compound & symmetry & case & theory & remark & result & experiment \\
\hline
Al6AuBa & P4/mmm, #123 & substitutional Sn on the Al site (5-fold site), 1 in 24 & PBEsol & - & density of states within about 0.4 eV of the Fermi level 0.263 states/eV per atom & - \\
V2WMoS8 & P3m1 & neutral Mo-on-V antisite (site 1 of 2), 36-atom cell & PBEsol+DMFT & - & largest lasting moment of a d shell in the paramagnet 0.480 μB; largest instantaneous moment of a d shell 1.807 μB & - \\
Pd3Pt2 & I4/mmm, #139 & neutral Pd vacancy (next to 8 Pd and 4 Pt), 25-atom cell & PBEsol+DMFT & - & largest lasting moment of a d shell in the paramagnet 0.099 μB; largest instantaneous moment of a d shell 0.775 μB & - \\
Nb4TaSr2O9 & P4/mmm, #123 & substitutional C on the O site (next to 2 Ta), 1 in 18 & HSE06 & doubtful: it includes the strain energy of another functional's geometry & substitution energy 5.2 eV & - \\
Ga2SeTe2 & Cc & (010) surface, 14.0 Å film & LDA & - & ionization energy 5.4 eV & - \\
ordered Mg0.4Zn0.6S0.8Se0.2 & Cm, #8 & neutral Mg vacancy (next to 3 S and 1 Se), 30-atom cell, from the pure elements & SOGGA11 & doubtful: it includes the strain energy of another functional's geometry & formation energy 5.4 eV & - \\
Sr2Zn2GeSn & P-6m2 & - & MACE-MPA-0 (machine-learned potential) & - & bulk modulus 44 GPa & - \\
MnCa3N3 & Cmcm, #63 & neutral N vacancy (6-fold site), 56-atom cell & LDA & doubtful & net spin moment of the cell 0.989 μB & - \\
K3H2F & Immm, #71 & (100) surface plane, 7.7 Å film & HSE06 & - & electron affinity 0.7 eV & - \\
La2ZnN2 & I4/mmm & O substituting for N, 1 in 10 & HSE06 & doubtful: it includes the strain energy of another functional's geometry & substitution energy -3.3 eV & - \\
Ag3Au7 & C2/m, #12 & - & r2SCAN & - & formation energy -0.1 eV per atom & - \\
Al2Te3 & Cc, #9 & - & MGGAC & - & calculated smallest direct gap 2.381 eV & Al2Te3 (hexagonal, P63mc): band gap = 2.3 eV \\